* the reaction HCOOH* → HCOO* + H* on Mo(110) precovered with 6.2 O per nm², 1.12 nm² cell: harmonic transition-state theory on rev-vdW-DF2 (remark: this method missed its lab check on clean surfaces' barriers; the barrier may be too high, as the path starts above the reactants' lowest state; any barrier to entering the layer is left out) log10 γ (reaction probability per gas-phase collision with the surface, no blocking by the layer, 300 °C) 0.0
* reaction chd* → cyclo[CH2CHCHCHCHCH]* + H* on Ru(0001) precovered with 1.9 (EtCp) per nm², 1.59 nm² cell, chd: 1,3-cyclohexadiene: harmonic transition-state theory on RPBE//rev-vdW-DF2 (remark: any barrier to entering the layer is left out; may be too fast, as any rise to the separated fragments isn't counted) log10 γ (reaction probability per gas-phase collision with the surface, no blocking by the layer, 300 °C) -8.4